Calculated properties

tetragonal Cs2GeBr4ClI [I4mm]
functional: AM05
remark: doubtful: it includes the strain energy of another functional's geometry
energy of mixing from Cs2GeCl5I and Cs2GeBr5I in the I4mm structure: 1.395 meV/atom